Calculated properties

DD-PBE0 on HSE06 geometries predicts that the nitrogen–zinc complex (N(Si)–Zn(Si)) in diamond cubic Si (Fd-3m) (charge 0, spin 1/2, about Cs symmetry, nucleus: Si with 4 Si at 2.36 to 2.37 Å, 3.85 Å from the atom with the most spin, mean of 2 alike) (remark: the isotropic part lacks core polarization) has a ²⁹Si a_iso of -5.58 MHz and a silicon-29 dipolar hyperfine coupling constant (A∥ − A_iso)/2 of -2.65 MHz.
PBEsol on HSE06 geometries predicts that the arsenic–vacancy complex (As(Si)–V(C)) in 4H-SiC (P6_3mc) (4H polytype, charge 0, spin 1/2, on the hexagonal site of Si and the quasi-cubic site of C, about Cs symmetry, nucleus: Si with 3 C at 1.88 Å, with the most spin) (remark: the isotropic part lacks core polarization) has a ²⁹Si a_iso of -359 MHz and a silicon-29 dipolar hyperfine coupling constant (A∥ − A_iso)/2 of -43.1 MHz.